First-principles data

compound  symmetry  system  method  remark  result
La$_2$PdPtGe$_4$  C2/m  2 + 2 superlattice  AM05  doubtful: it includes the strain energy of another functional's geometry  ΔH$_f$ -0.9 eV atom⁻¹
Mn2AlIn  P4/mmm  -  r²SCAN  -  net magnetization 1.7 μ_B/atom